{"formula": "Ir3Sr2O9", "sg": "Cmcm", "xc": "SCAN", "enthalpy of formation [eV/atom]": -1.59}
{"formula": "Ir3Pd2Hg3Te6", "sg": "Cmcm", "xc": "RPBE", "remark": "on (001)", "potential of zero charge (RPBE) [V]": -0.19, "areal double-layer capacitance Cdl from DFT-RPBE [μF/cm²]": 15.0}
{"formula": "SnMgGd(001) surface", "sg": "I4/mmm", "xc": "r²SCAN", "WF [eV]": 3.09}
{"formula": "Mo7Li5N12", "sg": "Pm", "case": "neutral nitrogen-site vacancy, N-rich", "xc": "r²SCAN", "formation energy [eV]": 1.32}
{"formula": "As4S6", "sg": "Fd-3m", "xc": "r2SCAN+rVV10", "crystal lattice energy [kJ/mol]": 94.9}
{"formula": "Sn2AlAgS4", "sg": "P2_1/c", "xc": "r2SCAN+rVV10", "ρ_calc [g/cm^3]": 4.46, "energy relative to the most stable decomposition products [meV atom⁻¹]": 43, "cohesive energy per atom [eV/atom]": 3.94}
{"formula": "PaB2", "sg": "P6/mmm", "xc": "r²SCAN", "modulus of elasticity in shear [GPa]": 203, "elastic modulus (E) [GPa]": 455}
{"formula": "BaPbCo2Fe2F12", "sg": "Cc", "xc": "HSE06", "computed band gap Eg [eV]": 3.45}
{"formula": "TiTlSbO6", "sg": "P312", "xc": "r2SCAN+rVV10", "enthalpy of formation [eV/atom]": -1.97}
{"formula": "FeMoSi", "sg": "Pnma", "xc": "HSE06", "computed band gap Eg [eV]": 0.00}
{"formula": "SnCo16Si15", "sg": "R3", "xc": "r²SCAN", "modulus of elasticity in shear [GPa]": 121, "elastic modulus (E) [GPa]": 311}
{"formula": "Al2Os", "sg": "P6_222", "xc": "r²SCAN", "enthalpy of formation [eV/atom]": -0.61}
{"formula": "PtBa2H4", "sg": "Pmmn", "xc": "r2SCAN+rVV10", "net spin moment [μ_B/atom]": 0.00}
{"formula": "HfNb8WC8H2", "sg": "Cm", "xc": "r²SCAN", "cell volume per atom [A^3/atom]": 11.1}
{"formula": "CsSiCl2F3", "sg": "R3", "xc": "r2SCAN+rVV10", "enthalpy of formation [eV/atom]": -2.73}
{"formula": "Cr2ZrTe4", "sg": "P31m", "xc": "r2SCAN+rVV10", "ρ_calc [g/cm^3]": 6.53, "energy relative to the most stable decomposition products [meV atom⁻¹]": 16, "cohesive energy per atom [eV/atom]": 4.02, "DOS at EF [per eV per atom]": 0.33}
{"formula": "SrMgCdP2", "sg": "P21/m", "xc": "r²SCAN", "net spin moment [μ_B/atom]": 0.00}
{"formula": "Ga2MgNd(116) surface", "sg": "I4_1/amd", "xc": "r²SCAN", "surface energy per unit area [J/m²]": 1.00}
{"formula": "Sr3VO8As", "sg": "R3", "xc": "r²SCAN", "cell volume per atom [A^3/atom]": 14.0}
{"formula": "Cu2BaTeSe", "sg": "Pnma", "xc": "HSE06+D3", "computed smallest direct gap [eV]": 1.33, "computed band gap in the presence of spin-orbit coupling [eV]": 1.22, "ρ_calc [g/cm^3]": 6.98, "energy relative to the most stable decomposition products [meV atom⁻¹]": -12}
{"formula": "Y4GeSe8", "sg": "F-43m", "xc": "r2SCAN+rVV10", "cell volume per atom [A^3/atom]": 28.5}
{"formula": "CdCa7O8", "sg": "Fm-3m", "xc": "r²SCAN", "net spin moment [μ_B/atom]": 0.00}
{"formula": "Nb3Ba4F20", "sg": "Cc", "xc": "r²SCAN", "remark": "the magnetic order is undecided", "largest site-resolved magnetic moment [μB]": 0.51, "μ0M [T]": 0.08, "lowest energy among non-FM spin configurations, referenced to FM [meV per magnetic atom]": 0.0}
{"formula": "FeTaAs", "sg": "F-43m", "xc": "r²SCAN", "ρ_calc [g/cm^3]": 11.43, "energy relative to the most stable decomposition products [meV atom⁻¹]": 53, "cohesive energy per atom [eV/atom]": 5.53}